DFT results

Q: What does r2SCANh give for a substitutional tin impurity at the gallium site (Sn_{Ga}) in tetragonal GaInCdSe₄ (I4̄) (on 1 of 5 sublattice sites) (remark: doubtful)?
A: The total magnetic moment per cell is 1 Bohr magnetons.

Task: estimate the rev-vdW-DF2 result for the (100) surface of TiGaSb (Fdd2) (5.3 Å film) (remark: doubtful: it includes the strain energy of another functional's geometry).
Answer: surface energy 0.9 J m⁻²

Task: estimate the HSE06 hybrid DFT result for a sheet of BiSbTe3 (remark: doubtful).
Answer: ionization potential 5.4 eV

Task: estimate the DFT (PBEsol) result for the (111) surface of face-centered cubic palladium (13.4 Å thick film).
Answer: average distance from each atom to its closest neighbor 2.734 Å, slab thickness between the outermost nuclei 11.18 Å and shortest interatomic distance d_min 2.732 Å